Computed values

We ran r²SCAN on V_O with added F near the a-HfO₂/a-InGaZn₄O₇ interface (0.2 Å into the amorphous HfO2 from interface 1) (remark: one site in one model; the defect moves or rebonds away from this site; a lower structure may be missing; its depth differs with its charge; not checked against measurements) and found that its fluorine binding energy with respect to interstitial F 4.1 Å into amorphous HfO₂ (positive = bound), Fermi level at the valence-band maximum of amorphous InGaZn₄O₇ is 0.11 eV, its binding energy relative to interstitial F 4.1 Å into amorphous HfO₂, bound positive, midgap Fermi level of amorphous InGaZn₄O₇ is 0.11 eV and its E_bind (> 0 if bound) relative to interstitial F 4.1 Å into amorphous HfO₂, EF at CBM (a-InGaZn₄O₇) is 0.11 eV.